DFT results

crystal  symmetry  method  result
tetragonal La$_2$Co$_4$Ge$_3$Sb  P4mm, No. 99  r²SCAN  atomic volume 18.2 Å3/atom
monoclinic Na$_3$UNp$_2$N$_6$  C2/m, No. 12  r²SCAN  average Na Bader charge 0.84 e; average U Bader charge 2.44 e; average Np Bader charge 2.17 e; average N Bader charge -1.55 e
trigonal BaRhV$_2$O$_8$  P$\bar{3}$, No. 147  r²SCAN  total magnetic moment per atom 0.00 μB/atom
EuCu  Pnma  r²SCAN  Fermi-level DOS projected onto Eu 5d orbitals (per eV per Eu atom) 0.64; Fermi-level DOS projected onto Eu 4f orbitals (per eV per Eu atom) 0.27; Fermi-level DOS projected onto Cu 3d orbitals (per eV per Cu atom) 0.054
trigonal CuNiGaF$_6$  P$\bar{3}$1c, No. 163  r2SCAN+U  total magnetic moment per atom 0.00 μB/atom
monoclinic MgNiIn$_3$  P2$_1$/m, No. 11  r²SCAN  atomic volume 20.8 Å3/atom
tetragonal rubidium tetrafluoroaluminate (RbAlF$_4$)  P4/mbm, No. 127  r²SCAN  mean Rb Bader volume 23.9 Å3; mean Al Bader volume 3.0 Å3; mean F Bader volume 13.8 Å3
trigonal W$_3$Te$_2$Se$_4$  P3m1, No. 156  r2SCAN+rVV10 shifted to the HSE06 gap  refractive index n (λ → ∞) 3.55; high-frequency dielectric constant ε$_∞$ 12.6; index of refraction at 589 nm 4.17; birefringence in the long-wavelength limit 0.769; birefringence at 589 nm 1.143; energy at which direct absorption first reaches 1 per micrometre 1.64 eV